## hexagonal BaRh in P63/mmc
r²SCAN results
energy of formation: -0.21 eV/atom

## monoclinic PbZnCd2Se2Te2 in Cm
LDA results
energy of formation: -0.37 eV/atom

## monoclinic Sn7GeAs8Se8 in P2
PET-OMat-S+D3(BJ) (machine-learned potential) results
energy of formation: -0.15 eV/atom

## cubic LiLuPdSn in F-43m
PBEsol results
energy of formation: -0.81 eV/atom

## cubic Cs2LuAgBr6 in Fm-3m
PBEsol results
energy of formation: -1.69 eV/atom

## trigonal MgHg5S3Se3 in P3m1
MS2 results
remark: doubtful: it includes the strain energy of another functional's geometry
energy of formation: -0.36 eV/atom

## Ge3SnC4 in P-6m2
r2SCAN+rVV10 results
energy of formation: 1.04 eV/atom

## tetragonal Ti2Ag4Ni2B in I4/mmm
r²SCAN results
energy of formation: 0.27 eV/atom

## rhombohedral NaAgBr2 in R-3m
PET-OMat-S (machine-learned potential) results
energy of formation: -1.05 eV/atom

## orthorhombic Pb2CdSSe2 in Imm2
HSE06 results
energy of formation: -0.58 eV/atom

## hexagonal MgSc2B6 in P6/mmm
LDA results
energy of formation: -0.67 eV/atom

## rhombohedral K4CdAs2 in R-3m
r²SCAN results
remark: doubtful: it includes the strain energy of another functional's geometry
energy of formation: -0.55 eV/atom

## Y2Mn4Sn3Si in Amm2
r²SCAN results
remark: not the ground state
energy of formation: -0.40 eV/atom

## rhombohedral InAl3AsSb3 in R3m
PBEsol results
energy of formation: -0.15 eV/atom

## trigonal Ga4B2PSb5 in P3m1
PBEsol results
energy of formation: 0.13 eV/atom

## SrPd5 in P6/mmm
PET-OMat-S (machine-learned potential) results
energy of formation: -0.37 eV/atom

## monoclinic Pd5Pb in C2/m
optB86b-vdW results
remark: doubtful: it includes the strain energy of another functional's geometry
energy of formation: -0.18 eV/atom

## GeTiN2O in I4mm
PBEsol results
energy of formation: -1.11 eV/atom

## Ir2Si3 in P-3m1
PET-OMat-S (machine-learned potential) results
energy of formation: -0.41 eV/atom

## cubic CdSc3N in Pm-3m
MACE-MPA-0 (machine-learned potential) results
energy of formation: -1.01 eV/atom

## tetragonal LaCu2SiAs in I4mm
AM05 results
energy of formation: -0.66 eV/atom

## cubic Mg4CoPt3Sb4 in P-43m
r2SCAN-L results
energy of formation: -0.58 eV/atom

## tetragonal Nb2VAu2 in I4/mmm
LAK results
energy of formation: -0.11 eV/atom

## cubic MgZrRhIn in F-43m
PET-OMat-S (machine-learned potential) results
energy of formation: -0.40 eV/atom

## rhombohedral NaAg2YCl6 in R-3
SevenNet-l3i5 (machine-learned potential) results
energy of formation: -1.50 eV/atom

## monoclinic HfZr2Ti6CN2 in Cm
SCAN+rVV10 results
energy of formation: -0.96 eV/atom

## trigonal Mg2SiO4 in P-3m1
PBEsol results
energy of formation: -2.87 eV/atom
expt.: Mg2SiO4 (Pnma): formation enthalpy = -2174 kJ/mol (298 K)

## Fe5W3 in R32
HSE06 results
energy of formation: 0.37 eV/atom

## Ca2ZrMnO6 in Fm-3m
HSE06 results
remark: not the ground state
energy of formation: -2.79 eV/atom

## hexagonal ZrN in P63/mmc
PET-OMAD-S (machine-learned potential) results
energy of formation: -1.94 eV/atom
expt.: ZrN (Fm-3m): formation enthalpy = -87 kcal/mol, or -1.89 eV/atom (298 K)

## trigonal Zn4SSeTe2 in P3m1
PET-MAD-S 1.6 (machine-learned potential) results
energy of formation: -0.71 eV/atom

## rhombohedral Cd2Mg5Se7 in R3m
r²SCAN results
energy of formation: -1.26 eV/atom